[DFT (r2SCAN)] polar orthorhombic (Pca21) ZrO2 with Mg on 3.12% of the cation sites and compensating vacancies on 1.56% of the O sites, (111) film at -1% biaxial strain, one quasi-random Zr31MgO63 cell, single domain, axis 1 the long one and 3 along the polarization as counted from fluorite (remark: not checked against measurements): C44 = 82 GPa, C55 = 79 GPa, C66 = 115 GPa
[DFT (LDA)] polar o-Hf0.5Zr0.5O2 with 9.38% of the cations replaced by Be and 4.69% of the O sites left vacant as compensation, σ = 0, Zr15Hf14Be3O61 SQS (one configuration), monodomain, direction 1 = longest axis, direction 3 = +P defined from the fluorite structure (remark: not checked against measurements): C44 = 71 GPa, C55 = 79 GPa, C66 = 94 GPa
[DFT-PBEsol] Ga/Ta co-substituted Pca2₁ ZrO2 (Ga on 6.25% of cation sites, Ta on 6.25% of cation sites), σ = 0, Zr28Ga2Ta2O64 SQS (one configuration), monodomain, direction 1 = longest axis, direction 3 = +P defined from the fluorite structure (remark: not checked against measurements): C44 = 75 GPa, C55 = 72 GPa, C66 = 107 GPa
[DFT-PBEsol] Y/Ta co-substituted Pca2₁ ZrO2 (Y on 12.5% of cation sites, Ta on 12.5% of cation sites), σ = 0, Zr24Y4Ta4O64 SQS (one configuration), monodomain, direction 1 = longest axis, direction 3 = +P defined from the fluorite structure (remark: not checked against measurements): C44 = 78 GPa, C55 = 78 GPa, C66 = 114 GPa
[DFT (LDA)] polar o-ZrO2 with 12.5% of the cations replaced by Tm and 3.12% of the O sites left vacant as compensation, σ = 0, Zr28Tm4O62 SQS (one configuration), monodomain, direction 1 = longest axis, direction 3 = +P defined from the fluorite structure (remark: not checked against measurements; the polar phase is strongly distorted): C44 = 59 GPa, C55 = 69 GPa, C66 = 90 GPa
[r²SCAN+rVV10] Gd,Sc-codoped polar orthorhombic (Pca2_1) HfO2 with Gd on 3.12% and Sc on 3.12% of the cation sites and compensating vacancies on 1.56% of the O sites, σ = 0, Hf30GdScO63 SQS (one configuration), monodomain, direction 1 = longest axis, direction 3 = +P defined from the fluorite structure (remark: not checked against measurements): C44 = 91 GPa, C55 = 89 GPa, C66 = 127 GPa
[DFT-PBEsol] polar o-HfO2 with 12.5% of the cations replaced by Sc and 3.12% of the O sites left vacant as compensation, σ = 0, Hf28Sc4O62 SQS (one configuration), monodomain, direction 1 = longest axis, direction 3 = +P defined from the fluorite structure (remark: not checked against measurements): C44 = 76 GPa, C55 = 74 GPa, C66 = 108 GPa
[hybrid DFT (HSE06)] Y,Ce-codoped polar orthorhombic (Pca2_1) Hf0.5Zr0.5O2 with Y on 12.5% and Ce on 6.25% of the cation sites and compensating vacancies on 3.12% of the O sites, σ = 0, Hf13Zr13Y4Ce2O62 SQS (one configuration), monodomain, direction 1 = longest axis, direction 3 = +P defined from the fluorite structure (remark: not checked against measurements; the polar phase is strongly distorted; a more distorted form of the stress-free polar phase is lower): C44 = 72 GPa, C55 = 58 GPa, C66 = 79 GPa
[DFT (LDA)] polar orthorhombic HfO2 (space group Pca2_1) with 3.12% of the cations replaced by Gd and 1.56% of the anions replaced by F, σ = 0, Hf31GdO63F SQS (one configuration), monodomain, direction 1 = longest axis, direction 3 = +P defined from the fluorite structure (remark: not checked against measurements): C44 = 94 GPa, C55 = 98 GPa, C66 = 139 GPa
[DFT (LDA)] polar o-Hf0.5Zr0.5O2 with 18.8% of the cations replaced by Tm and 4.69% of the O sites left vacant as compensation, σ = 0, Hf13Zr13Tm6O61 SQS (one configuration), monodomain, direction 1 = longest axis, direction 3 = +P defined from the fluorite structure (remark: not checked against measurements; the polar phase is strongly distorted): C44 = 68 GPa, C55 = 59 GPa, C66 = 87 GPa
[DFT-PBEsol] polar o-HfO2 with 6.25% of the cations replaced by Y and 1.56% of the O sites left vacant as compensation, coherently strained (111) film, +3% biaxial, disorder represented by one Hf30Y2O63 quasirandom cell, single ferroelectric domain, 1-axis long, 3-axis parallel to the fluorite-referenced polarization (remark: not checked against measurements): C44 = 72 GPa, C55 = 19 GPa, C66 = 78 GPa
[r²SCAN+rVV10] polar orthorhombic (Pca21) ZrO2 with Sr on 3.12% of the cation sites and compensating vacancies on 1.56% of the O sites, (111) film at -3% biaxial strain, one quasi-random Zr31SrO63 cell, single domain, axis 1 the long one and 3 along the polarization as counted from fluorite (remark: not checked against measurements): C44 = 87 GPa, C55 = 93 GPa, C66 = 123 GPa
[DFT (LDA)] polar orthorhombic (Pca21) ZrO2 with La on 6.25% of the cation sites and compensating vacancies on 1.56% of the O sites, (001) film at 0% biaxial strain, one quasi-random Zr30La2O63 cell, single domain, axis 1 the long one and 3 along the polarization as counted from fluorite (remark: not checked against measurements): C44 = 81 GPa, C55 = 80 GPa, C66 = 111 GPa
[DFT (LDA)] polar o-ZrO2 with 12.5% of the cations replaced by Gd and 3.12% of the O sites left vacant as compensation, coherently strained (111) film, 0% biaxial, disorder represented by one Zr28Gd4O62 quasirandom cell, single ferroelectric domain, 1-axis long, 3-axis parallel to the fluorite-referenced polarization (remark: not checked against measurements; a more distorted form of the stress-free polar phase is lower): C44 = 64 GPa, C55 = 63 GPa, C66 = 96 GPa
[DFT-PBEsol] polar orthorhombic (Pca21) Hf0.5Zr0.5O2 with uncompensated vacancies on 1.56% of the O sites, (001) film at 0% biaxial strain, one quasi-random Hf16Zr16O63 cell, single domain, axis 1 the long one and 3 along the polarization as counted from fluorite (remark: not checked against measurements): C44 = 86 GPa, C55 = 89 GPa, C66 = 127 GPa
[hybrid DFT (HSE06)] polar orthorhombic (Pca21) HfO2 with La on 12.5% of the cation sites and W on 6.25% of the cation sites, stress-free, one quasi-random Hf26La4W2O64 cell, single domain, axis 1 the long one and 3 along the polarization as counted from fluorite (remark: not checked against measurements): C44 = 75 GPa, C55 = 52 GPa, C66 = 90 GPa
[DFT (r2SCAN)] polar orthorhombic (Pca21) Hf0.5Zr0.5O2 with Ce on 6.25% of the cation sites, (111) film at +3% biaxial strain, one quasi-random Hf15Zr15Ce2O64 cell, single domain, axis 1 the long one and 3 along the polarization as counted from fluorite (remark: not checked against measurements): C44 = 73 GPa, C55 = 16 GPa, C66 = 78 GPa
[DFT (LDA)] polar orthorhombic (Pca21) HfO2 with Mg on 3.12% of the cation sites and compensating vacancies on 1.56% of the O sites, (001) film at -2% biaxial strain, one quasi-random Hf31MgO63 cell, single domain, axis 1 the long one and 3 along the polarization as counted from fluorite (remark: not checked against measurements): C44 = 92 GPa, C55 = 102 GPa, C66 = 146 GPa
[DFT (r2SCAN)] La/Ta co-substituted Pca2₁ Hf0.5Zr0.5O2 (La on 6.25% of cation sites, Ta on 6.25% of cation sites), coherently strained (001) film, 0% biaxial, disorder represented by one Hf14Zr14La2Ta2O64 quasirandom cell, single ferroelectric domain, 1-axis long, 3-axis parallel to the fluorite-referenced polarization (remark: not checked against measurements): C44 = 85 GPa, C55 = 77 GPa, C66 = 116 GPa
[r²SCAN+rVV10] Pca2₁ ZrO2 with 6.25% Ge on the cation sites, coherently strained (111) film, -1% biaxial, disorder represented by one Zr30Ge2O64 quasirandom cell, single ferroelectric domain, 1-axis long, 3-axis parallel to the fluorite-referenced polarization (remark: not checked against measurements): C44 = 81 GPa, C55 = 68 GPa, C66 = 108 GPa
[DFT (LDA)] substoichiometric polar Pca2_1 HfO2 with uncompensated oxygen vacancies occupying 1.56% of the O sublattice, (111) layer strained +2% along both in-plane axes, Hf32O63 cell, single ferroelectric domain, long axis labeled 1, polarized along axis 3 relative to the fluorite structure (remark: not checked against measurements): C44 = 90 GPa, C55 = 85 GPa, C66 = 128 GPa
[DFT-PBEsol] polar orthorhombic (Pca21) HfO2 with Ce on 6.25% of the cation sites, (111) film at -1% biaxial strain, one quasi-random Hf30Ce2O64 cell, single domain, axis 1 the long one and 3 along the polarization as counted from fluorite (remark: not checked against measurements): C44 = 89 GPa, C55 = 91 GPa, C66 = 130 GPa
[r²SCAN+rVV10] polar orthorhombic (Pca21) Hf0.5Zr0.5O2 with Sc on 12.5% of the cation sites and Nb on 12.5% of the cation sites, stress-free, one quasi-random Hf12Zr12Sc4Nb4O64 cell, single domain, axis 1 the long one and 3 along the polarization as counted from fluorite (remark: not checked against measurements): C44 = 89 GPa, C55 = 88 GPa, C66 = 128 GPa
[DFT-PBEsol] Pca2₁ ZrO2 with 12.5% Ti on the cation sites, coherently strained (001) film, 0% biaxial, disorder represented by one Zr28Ti4O64 quasirandom cell, single ferroelectric domain, 1-axis long, 3-axis parallel to the fluorite-referenced polarization (remark: not checked against measurements): C44 = 74 GPa, C55 = 66 GPa, C66 = 109 GPa
[DFT-PBEsol] Pca2₁ ZrO2 with 6.25% C on the cation sites, σ = 0, Zr30C2O64 SQS (one configuration), monodomain, direction 1 = longest axis, direction 3 = +P defined from the fluorite structure (remark: not checked against measurements): C44 = 69 GPa, C55 = 69 GPa, C66 = 97 GPa
[DFT-PBEsol] polar orthorhombic (Pca21) HfO2 with Ti on 12.5% of the cation sites, (001) film at 0% biaxial strain, one quasi-random Hf28Ti4O64 cell, single domain, axis 1 the long one and 3 along the polarization as counted from fluorite (remark: not checked against measurements): C44 = 85 GPa, C55 = 79 GPa, C66 = 125 GPa
[DFT (r2SCAN)] Pca2₁ Hf0.5Zr0.5O2 with 9.38% Ti on the cation sites, σ = 0, Zr15Hf14Ti3O64 SQS (one configuration), monodomain, direction 1 = longest axis, direction 3 = +P defined from the fluorite structure (remark: not checked against measurements): C44 = 84 GPa, C55 = 68 GPa, C66 = 114 GPa
[r²SCAN+rVV10] polar orthorhombic HfO2 (space group Pca2_1) with 3.12% of the cations replaced by V and 1.56% of the anions replaced by N, σ = 0, Hf31VO63N SQS (one configuration), monodomain, direction 1 = longest axis, direction 3 = +P defined from the fluorite structure (remark: not checked against measurements): C44 = 94 GPa, C55 = 88 GPa, C66 = 135 GPa
[r²SCAN+rVV10] Pca2₁ ZrO2 with 12.5% Ce on the cation sites, coherently strained (001) film, +2% biaxial, disorder represented by one Zr28Ce4O64 quasirandom cell, single ferroelectric domain, 1-axis long, 3-axis parallel to the fluorite-referenced polarization (remark: not checked against measurements): C44 = 76 GPa, C55 = 60 GPa, C66 = 88 GPa
[r²SCAN+rVV10] Gd,Si-codoped polar orthorhombic (Pca2_1) HfO2 with Gd on 6.25% and Si on 3.12% of the cation sites and compensating vacancies on 1.56% of the O sites, σ = 0, Hf29Gd2SiO63 SQS (one configuration), monodomain, direction 1 = longest axis, direction 3 = +P defined from the fluorite structure (remark: not checked against measurements): C44 = 78 GPa, C55 = 74 GPa, C66 = 116 GPa
[DFT (r2SCAN)] polar o-HfO2 with 6.25% of the cations replaced by Sr and 3.12% of the O sites left vacant as compensation, coherently strained (001) film, -2% biaxial, disorder represented by one Hf30Sr2O62 quasirandom cell, single ferroelectric domain, 1-axis long, 3-axis parallel to the fluorite-referenced polarization (remark: not checked against measurements): C44 = 95 GPa, C55 = 89 GPa, C66 = 124 GPa
[DFT-PBEsol] polar o-HfO2 with 3.12% of the cations replaced by Ba and 1.56% of the O sites left vacant as compensation, σ = 0, Hf31BaO63 SQS (one configuration), monodomain, direction 1 = longest axis, direction 3 = +P defined from the fluorite structure (remark: not checked against measurements): C44 = 88 GPa, C55 = 85 GPa, C66 = 119 GPa